Simulation summary

LAK on r²SCAN geometries run on InGaZnO₄ with an amorphous structure, In atom (bonded to 5 O; to 6 O without the defect; 2.41 Å from the defect) at an O vacancy (charge 0; the missing O was bonded to 1 In, 1 Ga and 1 Zn; nearest metals Ga at 1.7 Å, Zn at 1.8 Å, In at 2.4 Å, Zn at 3.2 Å and In at 3.4 Å) (remark: such values missed their lab check, which had only other elements; a learned potential made the glass) finished: quadrupole coupling C_Q of ¹¹⁵In = -150 MHz
r²SCAN with semicore states run on amorphous 3:1:2 indium-gallium-zinc oxide, In atom (bonded to 5 O at 2.05 to 2.37 Å), defect-free, melt-quenched sample 7 (remark: such values missed their lab check, which had only other elements; a learned potential made the glass) finished: quadrupole coupling C_Q of ¹¹⁵In = 242 MHz